| compound | symmetry | case | functional | surface energy [J/m2] |
|---|---|---|---|---|
| Mg4Bi2N | I4/mmm | (100) surface, 8.7 Å film | r2SCAN meta-GGA | 0.65 |